Calculated properties

Within vdW-DF-cx, a (110) slab of Ta-W-Mn compound Ta2WMn in P4/mmm (11.0 Å thick film) (remark: doubtful: it includes the strain energy of another functional's geometry) is found to have a surface energy of 3.31 J m-2.
A neutral Bi vacancy (site 2 of 2) in SnGeBi2Te5 in R3m (36-atom cell, from the pure elements) was studied in MACE-MPA-0 (machine-learned potential) (remark: doubtful: it includes the strain energy of another functional's geometry), where its defect formation energy equals 0.91 eV.